Calculated properties

an N vacancy with added F near the Al2O3/GaN(0001) interface (N-face GaN(000-1)/Al2O3, interface no. 2, 0.9 Å on the GaN side) was studied in TASK (remark: one site in one model; a metastable level in HSE06; the same calculation in HSE06 missed its lab check), where its +2/+1 trap level above the GaN valence band edge equals 3.02 eV and its +1/0 trap level above the GaN valence band edge equals 1.86 eV.
Within HISS, the nitrogen-vacancy–fluorine complex near the interface of SiO2-capped polar GaN (Ga-face GaN(0001)/SiO2, interface no. 1, 1.3 Å on the GaN side) (remark: one site in one model; a metastable level in HSE06; the same calculation in HSE06 missed its lab check) is found to have a +2/+1 trap level above the GaN valence band edge of 2.58 eV.